Task: estimate the DFT-r2SCAN result for trigonal Cs2H6LiRu (P-3m1, No. 164).
Answer: site-resolved magnetic moment (Ru) 0.52 μ_B

Task: estimate the DFT-r2SCAN result for SrCuPuS4 (P21/m).
Answer: site-resolved magnetic moment (Cu) -0.10 μ_B and site-resolved magnetic moment (Pu) 4.30 μ_B

Q: What does DFT-r2SCAN give for orthorhombic AgAlZr (Imma, No. 74)?
A: The site-resolved magnetic moment (Zr) is 0.68 μ_B and the site-resolved magnetic moment (Ag) is 0.04 μ_B.

Task: estimate the r2SCAN+rVV10 result for rhombohedral PaRb4Te8U3 (R-3m, No. 166).
Answer: site-resolved magnetic moment (Pa) 1.45 μ_B and site-resolved magnetic moment (U) 2.79 μ_B

Q: What does DFT-r2SCAN give for tetragonal La2P4PdRh3 (P-4m2, No. 115)?
A: The site-resolved magnetic moment (Pd) is 0.04 μ_B.

Task: estimate the r2SCAN+U result for triclinic CuO6PdPu (P-1, No. 2).
Answer: site-resolved magnetic moment (Pu) 1.93 μ_B

Q: What does DFT-r2SCAN give for tetragonal Ni12ScSn3 (P4/mmm, No. 123)?
A: The site-resolved magnetic moment (Sc) is -0.06 μ_B.

Task: estimate the DFT-r2SCAN result for PuCoSn (P-62m).
Answer: site-resolved magnetic moment (Pu) 4.89 μ_B and site-resolved magnetic moment (Sn) -0.06 μ_B

Q: What does DFT-r2SCAN give for triclinic Al2CoNi9 (P-1, No. 2)?
A: The site-resolved magnetic moment (Co) is 1.77 μ_B and the site-resolved magnetic moment (Al) is -0.03 μ_B.

Task: estimate the DFT-r2SCAN result for monoclinic FePd3Pt4 (C2/m, No. 12).
Answer: site-resolved magnetic moment (Fe) 3.49 μ_B

Q: What does DFT-r2SCAN give for orthorhombic CoIr2Si (Cmcm, No. 63)?
A: The site-resolved magnetic moment (Ir) is 0.23 μ_B and the site-resolved magnetic moment (Co) is 1.99 μ_B.

Task: estimate the DFT-r2SCAN result for inverse Heusler AlCoFe2.
Answer: site-resolved magnetic moment (Co) 1.51 μ_B and site-resolved magnetic moment (Al) -0.10 μ_B